Calculated properties

| formula | space group | functional | result |
|---|---|---|---|
| La6Ag5Au | Cmmm | DFT (r2SCAN) | shortest La–Ag distance 3.25 Å; shortest La–Au distance 3.25 Å |
| Ni4Pt7Rh | #2 | DFT (r2SCAN) | shortest Ni–Pt distance 2.58 Å; shortest Rh–Pt distance 2.69 Å |